DFT results

r2SCAN with spin–orbit coupling gives electrons as charge carriers in Mo3Te2S4 [P3m1, no. 156] (remark: The undoped crystal's own electrons and holes change the coefficient by 10 μV/K or more up to 10²⁰ per cm³ at 300 K, up to 10²⁰ at 600 K and up to 10²¹ at 900 K, and the second set's often at heavier doping and lower temperature too. Those values, of which some even have their sign reversed, hang on the overlap, and on giving electrons and holes the same relaxation time. r2SCAN can close a real gap. HSE06 gives these bands no gap) a thermoelectric power (TEP) at 900 K with doping of 1e+18 per cubic centimetre of -9 uV/K, a thermoelectric power (TEP) at 900 K with doping of 1e+19 per cubic centimetre of -10 uV/K, a thermoelectric power (TEP) at 900 K with doping of 1e+20 per cubic centimetre of -18 uV/K and a thermoelectric power (TEP) at 900 K with doping of 1e+21 per cubic centimetre of -54 uV/K.